DFT results

Within MACE-MPA-0 (machine-learned potential), SnNiMn5Ge (Amm2) (-1% strain applied along the [001] axis) is found to have an elastic strain energy of 0.578 meV per atom and a uniaxial stress (tension positive) of -1.379 GPa.
Pb2ZrHfO6 (P4/mmm) (on the lattice of Pb2ZrTiO6) was studied in B3LYP, where its computed band gap Eg equals 3.99 eV.
GaAuSeTe (P3m1) was studied in PBE+D3(BJ), where its density of states N(E) averaged over approximately EF ± 0.4 eV equals 0.458 states/eV per atom.
CdPbTe2 (R-3m) (-2.4% strain applied along the [0001] axis) was studied in DFT-PBE, where its density of states N(E) averaged over approximately EF ± 0.2 eV equals 0.083 states/eV per atom.
Pt3NiGeSi3 (Pm) (+2% uniaxial strain along [100]) was studied in DFT-r2SCAN, where its density of states N(E) averaged over approximately EF ± 0.2 eV equals 0.255 states/eV per atom.
HgBa2Ca2Cu3O8 (P4/mmm) (+1.5% biaxial strain in the (100) plane) was studied in DFT-PBEsol, where its mean atomic volume equals 15.0 Å³ per atom.
HfSiO4 (F-43m) (+2% biaxial strain parallel to (111)) was studied in DFT-PBE, where its elastic strain energy equals 7.395 meV per atom and its avg. in-plane stress (+ = tension) equals 2.678 GPa.
Within DFT-PBE, GaCuTe2 (R3m) (constrained to the CuAlTe2 lattice) is found to have a density of states N(E) averaged over approximately EF ± 0.2 eV of 0.201 states/eV per atom and a mean Fermi speed of 3.551 10⁵ m/s.
Within MACE-MPA-0 (machine-learned potential), In2GaN3 (P3m1) is found to have a mean atomic volume of 14.7 Å³ per atom.
Within DFT-PBEsol, InGaNSb (Pmm2) is found to have a density of states N(E) averaged over approximately EF ± 0.2 eV of 0.309 states/eV per atom and a mean Fermi speed of 7.070 10⁵ m/s.
Within PBE+D3(BJ), In2S3 (R-3m) (+2% uniaxial strain along [1-100], other dimensions held) is found to have an elastic strain energy of 2.893 meV per atom and a uniaxial stress (tension positive) of 2.119 GPa.
CoMn4Li7O12 (C2) (+1% biaxial strain parallel to (001)) was studied in DFT-PBEsol (remark: not the ground state), where its d_max from Li to its first coordination shell equals 2.220 Å and its out-of-plane strain normal to (001) equals -0.481 %.
Within DFT-PBEsol, CdAlInTe4 (I-4) (at 1 GPa) is found to have a mean atomic volume of 31.9 Å³ per atom.
Within DFT-PBE, ZnMg2O3 (P-3m1) (uniaxially strained by +3% along [0001], zero transverse strain) (remark: without LO-TO splitting) is found to have an ω_max(Γ) of 581 cm⁻¹.
Within DFT-PBEsol, MgNaF3 (Pm-3m) is found to have a computed min. direct gap of 6.462 eV.
RuSn2 (I4/mcm) was studied in WC, where its computed band gap Eg equals 0.00 eV.